Calculated properties

AlH(CH3)2Cl adsorbate on Al3Ti(110), Al-terminated / rev-vdW-DF2 / shortest adsorbate-surface Al-Al bond length: 2.64 angstrom / shortest Al-Ti distance (adsorbate Al, surface Ti): 2.94 angstrom / shortest C-Al distance (adsorbate C, surface Al): 2.31 angstrom / shortest Cl-Al distance (adsorbate Cl, surface Al): 2.41 angstrom / shortest H-Ti distance (adsorbate H, surface Ti): 1.84 angstrom / shortest H-Al distance (adsorbate H, surface Al): 1.87 angstrom
tricarbonyl(2,3-dimethylbutadiene)ruthenium adsorbed on bare Mo(110), coverage 0.89 per nm², reacted: split into RuC8H10O2 (on Mo) and CO (on Mo), 1 Ru-C bond opened / rev-vdW-DF2 (remark: the same calculation in r2SCAN+rVV10 missed its lab check; other products may be lower) / E_ads for reactive adsorption from the gas phase (negative if exothermic): -5.06 eV